LDA gives CrV3O8 (No. 71) a DOS within ~0.4 eV of E_F of 0.489 states/eV per atom, a spin polarization P close to the Fermi level of 65.92 % and a highest spin moment of any atom of 2.352 Bohr magnetons.
LDA predicts that Sc2Al2C2Sn (R3m) (remark: doubtful: it includes the strain energy of another functional's geometry) has a formation energy per atom of 0.03 eV per atom.
PET-MAD-S 1.6+D3(BJ) (machine-learned potential) gives CuAuBrI (No. 156) a V/N of 25.9 Å³/atom.
LDA predicts that AuCu3-type YSn3 (Pm-3m) (remark: doubtful) has a DOS within ~0.2 eV of E_F of 0.491 states/eV per atom.
PBE+D3(BJ) predicts that MoSTe (P-3m1) (+1.6% biaxial strain in the (0001) plane) has a V/N of 21.1 Å³/atom.
PBE gives ScInN2 (Cm) a length of lattice vector a of 12.62 Å, a b lattice parameter of 3.567 Å, a c-axis lattice parameter of 6.145 Å, a mass density of 5.132 g/cc, a mean NN distance of 2.125 Å and a lattice parameter β (conventional cell) of 118.5 deg.
LDA predicts that a two-dimensional (2D) nanosheet of MoSSe has a reciprocal of the direction-averaged inverse hole effective mass of 0.668 m0.
PET-MAD-S 1.6 (machine-learned potential) gives MoWN2 (No. 187) (under biaxial strain of +2% in the (0001) plane) a V/N of 10.4 Å³/atom.
PBE gives AlYInN3 (No. 8) a V/N of 14.7 Å³/atom.
PBE predicts that TiSnVSe6 (No. 156) has a DOS within ~0.2 eV of E_F of 0.384 states/eV per atom, a spin polarization P close to the Fermi level of 48.41 % and a highest spin moment of any atom of 1.733 Bohr magnetons.
PET-OMat-S (machine-learned potential) gives MoSnPt2S8 (C2/m) a K_0 of 42 GPa.
Measurements on NiO (Fm-3m) find an ordered moment of 1.9 μB (for Ni). LDA predicts that cubic NiO (remark: not the ground state) has a DOS within ~0.2 eV of E_F of 0.885 states/eV per atom, a mean magnitude of the group velocity on the Fermi surface of 4.278 10⁵ m/s and a highest spin moment of any atom of 0.007 Bohr magnetons.
PBEsol gives VW2HfO8 (No. 115) a DOS within ~0.4 eV of E_F of 0.439 states/eV per atom, a spin polarization P close to the Fermi level of 8.24 % and a highest spin moment of any atom of 0.395 Bohr magnetons.
PBE gives WAgO3 (No. 221) a Poisson's ratio from the Hill-averaged bulk and shear moduli of 0.363, a polycrystalline longitudinal elastic wave velocity v_l of 5.841 km/s, a polycrystalline transverse sound velocity of 2.706 km/s and an elastic Debye temperature θ_D of 393.6 K.
AM05 gives MnPBr (Pca21) (spins ferromagnetic) (remark: doubtful: it includes the strain energy of another functional's geometry) a formation energy per atom of -0.09 eV per atom.
PBE gives Ti2ZrBa3O9 (No. 65) (uniaxial strain ε = -1.6% along [100]) (remark: doubtful: the result may have an error that comes from the set-up or the analysis) an electron effective mass m* of 0.63 m0.
WC gives elpasolite Cs2NaYF6 (Fm-3m) an electron effective mass m* of 0.46 m0.
PBE predicts that Sn (No. 194) (remark: doubtful) has a DOS within ~0.2 eV of E_F of 0.056 states/eV per atom.
PET-OMat-S (machine-learned potential) predicts that Zr2TiHfO8 (No. 121) ((001) biaxial strain, ε_∥ = +2.25%, ε_⊥ = 0) has a strain-induced change in total energy of 18.05 meV/atom and an avg. in-plane stress (+ = tension) of 10.93 GPa.
MACE-MPA-0 (machine-learned potential) gives Pb3Ag (No. 221) (remark: without LO-TO splitting) an ω_max(Γ) of 67 1/cm.
PET-MAD-S 1.6 (machine-learned potential) predicts that Ga3InN2Sb2 (No. 160) has an elastic stiffness c44 of 27.74 GPa, a Poisson's ratio from the Hill-averaged bulk and shear moduli of 0.359, a polycrystalline longitudinal elastic wave velocity v_l of 4.103 km/s, a polycrystalline transverse sound velocity of 1.927 km/s and an elastic Debye temperature θ_D of 236.0 K.
r²SCAN gives TaCoAl (Cmmm) a DOS within ~0.2 eV of E_F of 0.728 states/eV per atom.
MACE-MPA-0+D3(BJ) (machine-learned potential) predicts that Sn2Ge3SiN8 (No. 5) has a K_0 of 177 GPa.
PBEsol gives o-Ni4B3 (under biaxial strain of -3% in the (001) plane) a DOS within ~0.4 eV of E_F of 0.336 states/eV per atom, a strain-induced change in total energy of 21.12 meV/atom and an avg. in-plane stress (+ = tension) of -13.99 GPa.
PBE gives Co2PtNiSi4 (Pm) (remark: doubtful: it includes the strain energy of another functional's geometry) a formation energy per atom of -0.56 eV per atom.
PBE+D3(BJ) predicts that trigonal Te (No. 152) ((0001) biaxial strain, ε_∥ = +1.5%, ε_⊥ = 0) has a softest optical mode frequency at q = 0 (negative if unstable) of 82.28 1/cm.
PBEsol predicts that Mg4LiAs3 (No. 187) has a computed energy band gap of 0.00 eV.
GFN1-xTB (tight binding) gives Ga5AlN6 (No. 157) a V/N of 12.8 Å³/atom.
r²SCAN gives In2AuCu2 (No. 156) (under biaxial strain of -1% in the (10-10) plane) a DOS within ~0.2 eV of E_F of 0.245 states/eV per atom.
PBEsol gives Nb2FeNaO6 (No. 123) a DOS within ~0.2 eV of E_F of 0.683 states/eV per atom, a spin polarization P close to the Fermi level of -76.60 % and a highest spin moment of any atom of 3.425 Bohr magnetons.
Experimentally, GaInO3 (β-Ga2O3 type, C2/m) has a band gap of 3.3 eV (approximate). LDA gives GaInO3 (No. 148) a computed smallest direct gap of 1.895 eV.
MACE-MPA-0 (machine-learned potential) gives HfAl2MgO6 (No. 51) (Pmma ordering, 33% unlike pairs) a V/N of 9.7 Å³/atom.